DFT results

PbFe2TiO6 (R3), on the lattice of BaFe2TiO6 / HSE06 hybrid DFT / computed band-gap energy 2.56 eV
BiAuSe2 (No. 156), at 4 GPa / DFT (PBE) / computed band-gap energy 0.00 eV